GaMo₂C MAX phase (#194) by r2SCAN+SOC → density of electronic states g(E) within roughly 0.4 eV on either side of the Fermi level 0.556 states/eV per atom
BiAu₇ (#225), antimony substituting for bismuth, 1 of 4 replaced by r2SCAN → density of electronic states g(E) within roughly 0.4 eV on either side of the Fermi level 0.308 states/eV per atom
Ni₄MnY (#216) by r2SCAN+rVV10 → density of electronic states g(E) within roughly 0.4 eV on either side of the Fermi level 0.714 states/eV per atom, DOS spin polarization near EF -50.56 %, maximum local spin moment 4.200 μB
Ag3Al4 (R3m), Ga substituting for Al (site 4 of 4), 1 in 16 by PBEsol (remark: doubtful) → density of electronic states g(E) within roughly 0.4 eV on either side of the Fermi level 0.287 states/eV per atom
Sc4PdGa3 (Pmm2), neutral Ga vacancy (site 1 of 3), 32-atom cell by optB88-vdW → density of electronic states g(E) within roughly 0.4 eV on either side of the Fermi level 0.863 states/eV per atom
Ni₄CaO₈ (#166), silicon substituting for nickel (site 2 of 2), 1 of 8 replaced by PBEsol → density of electronic states g(E) within roughly 0.4 eV on either side of the Fermi level 0.547 states/eV per atom, DOS spin polarization near EF 42.26 %, net spin magnetic moment per cell 3.77 μB, maximum local spin moment 1.199 μB
delafossite cuprous ferrite, zinc substituting for copper, dopant: Zn, 25% by PBEsol+SOC → density of electronic states g(E) within roughly 0.4 eV on either side of the Fermi level 0.680 states/eV per atom, net spin magnetic moment per cell 17.93 μB, maximum local spin moment 3.786 μB, largest single-atom μ_orb (magnitude) 0.038 μB
Ti₅Ge₃ (#193), aluminum substituting for germanium, 1 of 12 replaced by LDA → density of electronic states g(E) within roughly 0.4 eV on either side of the Fermi level 0.765 states/eV per atom